First-principles data

Q: What does RPBE//r2SCAN+rVV10 give for the reaction Ga-O-H* + Ti(OMe)4 → Ga-O-Ti(OMe)3* + MeOH (next cycle's ligand exchange; following O-H* + GaMe3 → O-GaMe2* + CH4 and then O-GaMe2* + H2O → O-GaMe(OH)* + CH4 and then O-GaMe(OH)* + H2O → O-Ga(OH)2* + CH4; the grafted Ga is bonded to one O and one OH of the surface) on α-cristobalite SiO2(101) surface with 4.9 single silanol groups/nm² (lateral cell size 1.63 nm²) (remark: r2SCAN+rVV10 missed its lab check on barriers; the reference surface relaxed to a lower form; the starting fragment isn't quite the equation's)?
A: The transition-state energy (relative to the separated reactants) is 0.42 eV and the reverse barrier (from the adsorbed products) is 0.24 eV.

Q: What does PBE0-D3(BJ) on r2SCAN+rVV10 geometries give for the reaction P=O + HCl → P(Cl)-OH of one molecule with one P=O bond in phosphosilicate glass with one P to eight Si (modelled as Si32P4O74) (mean over 3 typical bonds) (remark: barely checked against measurements; the glass is a bond-switching model; probably about 0.2 eV too low, to judge by coupled cluster on molecules; many such bonds gave no path)?
A: The transition-state energy (relative to the free gas and the empty glass) is 1.29 eV and the activation barrier (from the molecule's lowest state beside the bond) is 1.51 eV.

Task: estimate the PBE0-D3(BJ) on r2SCAN+rVV10 geometries result for the reaction Si-H + HCl → Si-Cl + H2 of one molecule with one Si-H bond in hydrogenated amorphous silicon, with 10% H (modelled as H12Si108) (at one 1.5 Å bond picked as typical, with the attacked Si bonded to H at 1.50, Si at 2.38, Si at 2.39 and Si at 2.41 Å, and the leaving H to 1 Si) (remark: barely checked against measurements; a learned potential made the glass; some cells of the glass have a lower form; probably about 0.2 eV too low, to judge by coupled cluster on molecules).
Answer: transition-state energy (relative to the free gas and the empty glass) 1.10 eV

Q: What does r2SCAN on r2SCAN+rVV10 geometries give for the reaction Zn-O + H2 → Zn-H + H-O of one molecule with one Zn-O bond in a-Zn2SiO4 (a single bond of length 3.36 Å selected for low TS energy, target Zn bound to 3 O, departing O bound to 1 Si plus 2 Zn at 65°, 113° and 139° from the bond) (remark: barely checked against measurements; a learned potential made the glass; other bonds change too; probably about 0.2 eV too low, to judge by coupled cluster on molecules; the search is unsure in glasses with a metal; reducing the cations instead may be far more favourable; the attacked bond doesn't fully break; a higher saddle may lie on the way; counted from a lower form of the glass)?
A: The transition-state energy (relative to the free gas and the empty glass) is 0.12 eV.

Task: estimate the rev-vdW-DF2 on r2SCAN+rVV10 geometries result for the reaction Sn-O + NH3 → Sn-NH2 + H-O of one molecule with one Sn-O bond in amorphous SnO2 (at one 2.01 Å bond picked for a low transition state, with the attacked Sn bonded to 6 O, and the leaving O to 3 Sn at angles of 132° and 138° to the bond) (remark: barely checked against measurements; a learned potential made the glass; other bonds change too; probably about 0.2 eV too low, to judge by coupled cluster on molecules; the search is unsure in glasses with a metal; the attacked bond doesn't fully break).
Answer: transition-state energy (relative to the free gas and the empty glass) 0.61 eV

Q: What does rev-vdW-DF2 on r2SCAN+rVV10 geometries give for the reaction S-S + CH3OH → S-OCH3 + H-S of one molecule with one S-S bond in a-GeS2 (typical homopolar bond of 2.05 Å, target S with 1 S and 1 Ge neighbours, departing S with 1 S and 1 Ge neighbours, making 101° with the bond) (remark: barely checked against measurements; a learned potential made the glass; probably about 0.2 eV too low, to judge by coupled cluster on molecules; the highest of 2 saddles)?
A: The transition-state energy (relative to the free gas and the empty glass) is 2.20 eV and the activation barrier (from the molecule's lowest state beside the bond) is 2.41 eV.

Task: estimate the r2SCAN on r2SCAN+rVV10 geometries result for the reaction La-O + NH3 → La-NH2 + H-O of one molecule with one La-O bond in a-La2Si2O7 (one representative site: d(La–O) = 2.68 Å, attacked La neighbors 7 O, leaving O neighbors 1 Si + 3 La, ∠La–O–X = 88°, 102°, 105° from this bond) (remark: barely checked against measurements; a learned potential made the glass; other bonds change too; probably about 0.2 eV too low, to judge by coupled cluster on molecules; the search is unsure in glasses with a metal; includes a lasting rearrangement of the glass; a higher saddle may lie on the way).
Answer: transition-state energy (relative to the free gas and the empty glass) 2.06 eV

Task: estimate the r2SCAN+rVV10 result for the reaction Si-Si + NH3 → Si-NH2 + H-Si of one molecule with one Si-Si bond in amorphous SiOₓ with x = 1.75 (modelled as Si40O70) (lowest found in a search over such bonds) (remark: barely checked against measurements; the glass is a bond-switching model; probably about 0.2 eV too low, to judge by coupled cluster on molecules).
Answer: transition-state energy (relative to the free gas and the empty glass) 1.32 eV

Q: What does r2SCAN+rVV10 give for the reaction P=O + H2 → P(H)-OH of one molecule with one P=O bond in borophosphosilicate glass with three B and two P to 14 Si (modelled as Si28B6P4O75) (at one 1.46 Å bond picked as typical, with the attacked P bonded to 4 O, and the double bond's O to 1 P) (remark: barely checked against measurements; the glass is a bond-switching model; probably about 0.2 eV too low, to judge by coupled cluster on molecules)?
A: The transition-state energy (relative to the free gas and the empty glass) is 2.13 eV and the activation barrier (from the molecule's lowest state beside the bond) is 2.23 eV.

Q: What does rev-vdW-DF2 on r2SCAN+rVV10 geometries give for the reaction Si-CH3 + HBr → Si-Br + CH4 of one molecule with one Si-CH3 bond in OSG (SiCOH) with one methyl group per three Si atoms (modeled as Si30C10O55H30) (lowest of all such bonds tested) (remark: barely checked against measurements; the glass is a bond-switching model; probably about 0.2 eV too low, to judge by coupled cluster on molecules)?
A: The transition-state energy (relative to the free gas and the empty glass) is 1.30 eV.

Task: estimate the HSE06-D3(BJ)//r2SCAN+rVV10 result for the etch step (*Si)2SiI2 + I(g) → (*Si)SiI3 + *Si• (I• breaking the Si-Si back bond; once the site has reacted with 1 HI) on Si(100)-(2×1) surface with every surface dimer terminated by one H per atom (A = 1.18 nm² per surface cell) (remark: this method missed its lab check on barriers; a barrierless path may exist; a structure isn't fully relaxed; its electronic state is in doubt; semilocal DFT tends to lower or remove radicals' barriers; without the halogen atom's spin-orbit coupling).
Answer: transition-state energy (relative to the separated reactants) -0.32 eV

Q: What does r2SCAN+rVV10 give for the reaction Si-O + HBr → Si-Br + H-O of one molecule with one Si-O bond in a-Si4O5N2 (single typical site: bond length 1.66 Å, Si under attack with 3 O and 1 N neighbors, departing O with 2 Si neighbors and a bond angle of 93°) (remark: barely checked against measurements; a learned potential made the glass; probably about 0.2 eV too low, to judge by coupled cluster on molecules; the attacked bond doesn't fully break)?
A: The transition-state energy (relative to the free gas and the empty glass) is 2.12 eV and the activation barrier (from the molecule's lowest state beside the bond) is 0.76 eV.

Task: estimate the rev-vdW-DF2 on r2SCAN+rVV10 geometries result for the reaction W-O + NH3 → W-NH2 + H-O of one molecule with one W-O bond in a-WO3 (at a typical 1.69 Å W–O bond, attacked W bonded to 6 O, leaving O bonded to 1 W) (remark: barely checked against measurements; a learned potential made the glass; its cells are open ones, with large voids; probably about 0.2 eV too low, to judge by coupled cluster on molecules; the search is unsure in glasses with a metal; the attacked bond doesn't fully break).
Answer: transition-state energy (relative to the free gas and the empty glass) 0.90 eV

Q: What does rev-vdW-DF2 on r2SCAN+rVV10 geometries give for the reaction Se-Se + H2 → Se-H + H-Se of one molecule with one Se-Se bond in a-GeSe2 (avg. over 2 typical bond sites) (remark: barely checked against measurements; a learned potential made the glass; probably about 0.2 eV too low, to judge by coupled cluster on molecules)?
A: The transition-state energy (relative to the free gas and the empty glass) is 1.51 eV and the activation barrier (from the molecule's lowest state beside the bond) is 1.49 eV.

Q: What does rev-vdW-DF2 on r2SCAN+rVV10 geometries give for the reaction B-O + HCl → B-Cl + H-O of one molecule with one B-O bond in borosilicate glass with four B to 15 Si (modelled as Si30B8O72) (at one 1.36 Å bond picked as typical, with the attacked B bonded to 3 O, and the leaving O to 1 B and 1 Si at an angle of 149° to the bond) (remark: barely checked against measurements; the glass is a bond-switching model; probably about 0.2 eV too low, to judge by coupled cluster on molecules; the attacked bond doesn't fully break)?
A: The transition-state energy (relative to the free gas and the empty glass) is 0.85 eV and the activation barrier (from the molecule's lowest state beside the bond) is 1.06 eV.

Task: estimate the RPBE//r2SCAN+rVV10 result for the etch step (*N)2(*NH)SiF + HF(g) + HF(g) → (*N)2SiF2 + *NH2 + HF(g) (HF breaking the Si-N back bond (to *NH), with a second HF as the proton's relay) on amorphous Si3N4 substrate covered with NH2 at 4.3 per nm² and NH at 4.3 per nm² (attack on the 1.70 Å bond of the Si with pre-reaction bonds to F (1.61 Å) and N (1.70, 1.78, 1.82 Å), in a cell of 1.16 nm²) (remark: r2SCAN+rVV10 missed its lab check on barriers; a higher saddle may lie on the way; its edge-sharing tetrahedra may be unusually reactive; one patch of a glass that a learned potential made; one site of one small amorphous model; the path runs on past a lower adduct; the saddle covers only a later part of the step; the surface is metastable, as it has a lower form).
Answer: transition-state energy (relative to the separated reactants) 1.46 eV